Computed values

MACE-MPA-0 (machine-learned potential) run on Ba3In2Sb4 (space group C2/m) finished: volume = 37 Å3/atom
PBEsol run on monoclinic ScAl3Ir2CoNi (space group No. 8) finished: volume = 13 Å3/atom
MACE-MPA-0 (machine-learned potential) run on AgInTe4 (space group P-1) finished: volume = 31 Å3/atom
PBEsol run on tetragonal HfTaFe2Ga10 (space group No. 139) finished: volume = 15 Å3/atom
HSEsol run on alpha-RbN3 (space group I4/mcm) finished: volume = 18 Å3/atom
MACE-MPA-0 (machine-learned potential) run on Co3PdNi (space group Cmcm) finished: volume = 12 Å3/atom
PBEsol run on rhombohedral La8Ir3 (space group No. 148) finished: volume = 31 Å3/atom
PBEsol run on rhombohedral Co3PtCu3 (space group No. 160) finished: volume = 12 Å3/atom